formula & system & functional & remark & result \\
\hline
a free-standing (001) film of 6 cation layers cut from polar orthorhombic (Pca21) Hf0.5Zr0.5O2 & polar axis c, Hf and Zr in alternate planes, 1×2 cell, with 2 × (OH⁻ added on the positive face and H⁺ added on the negative face), doped with 1 Be for Hf and 1 O vacancy per 53 Å² cell, dopants in the middle layers & PBEsol on r2SCAN+rVV10 geometries & not checked against measurements; the doped film is only metastable; includes a rearrangement of a face; sensitive to the arrangement of H; its sign can depend on which middle layer the dopants took & change in vacuum-level offset upon doping (positive-polarization face minus negative-polarization face) 0.67 eV \\
freestanding ($\bar{1}$11)-oriented monoclinic HfO$_2$ (P21/c) thin film with a thickness of 6 cation layers & with 2 H2O taken up on each face, doped with 1 Ti for Hf per 44 Å² cell, dopants in the outermost cation layer & r2SCAN+rVV10 & not checked against measurements; sensitive to the arrangement of H & ΔE$_{vac}$(doped) − ΔE$_{vac}$(undoped) with ΔE$_{vac}$ taken as dopant-side face minus far face 0.15 eV \\
a free-standing (-111) film of 6 cation layers cut from monoclinic (P21/c) ZrO2 & with 2 H2O taken up on each face, doped with 1 Al for Zr and 1 interstitial H per 44 Å² cell, dopants in the outermost cation layer & r2SCAN on r2SCAN+rVV10 geometries & not checked against measurements; sensitive to the arrangement of H & ΔE$_{vac}$(doped) − ΔE$_{vac}$(undoped) with ΔE$_{vac}$ taken as dopant-side face minus far face -0.45 eV \\
a free-standing (001) film of 6 cation layers cut from monoclinic (P21/c) Hf0.5Zr0.5O2 & Hf and Zr in alternate planes, 2×1 cell, bare, doped with 1 Ta for Hf and 1 N for O per 53 Å² cell, dopants in the middle layers & r2SCAN+rVV10 & not checked against measurements; its sign can depend on which middle layer the dopants took & change in vacuum level difference upon doping (initially higher-E$_{vac}$ face minus initially lower-E$_{vac}$ face) 0.21 eV \\